* monoclinic hafnium dioxide (P2_1/c), pair made of Lu on the Hf site and Ti on the Hf site, charge +1, spin 1, about C1 symmetry, nucleus: O with 1 Ti at 1.82 Å, 1 Hf at 2.20 Å and 1 Lu at 2.26 Å, 2.59 Å from the atom with the most spin: r2SCAN on HSE06 geometries oxygen-17 quadrupole coupling constant (QCC) -2.05 MHz, N↑ − N↓ in the atom's Voronoi cell 0.108 electrons
* sinoite (disilicon dinitride oxide), Cr on the Si site, charge -1, spin 3/2, about C1 symmetry, nucleus: Si with 1 O at 1.62 Å and 3 N at 1.66 to 1.74 Å, 3.02 Å from the atom with the most spin: r2SCAN on HSE06 geometries (remark: the isotropic part lacks core polarization) isotropic HFCC of ²⁹Si -7.82 MHz, axial spin-dipolar term b of the ²⁹Si A-tensor (A∥ = a_iso + 2b) -0.59 MHz
* indium monophosphide (F-43m), ordered alloy with yttrium at a site fraction x = 1/8 on the indium sublattice, neutral In7YP8 cell of symmetry F-43m, in tension along [111], other stresses relaxed: r2SCAN (remark: not checked against measurements; earlier instabilities weren't tested) tensile σ_ideal (first true-stress peak) 10.7 GPa, ε_eng at peak tensile stress 15.8 %, change in ideal tensile strength relative to the pure host -15.0 %
* aluminum vacancy with 2 incorporated hydrogen atoms near the interface of amorphous Al2O3 on amorphous InGaZnO4, 1.8 Å into the amorphous Al2O3 from interface 1: r2SCAN (remark: one site in one model; includes a wider rearrangement of the stack; not checked against measurements) −ΔE for the capture of 2 free H atoms, E_F at midgap of a-InGaZnO4 9.62 eV, binding energy against dissociation into 2 free H atoms (positive = bound), at E_F = E_C of amorphous InGaZnO4 8.11 eV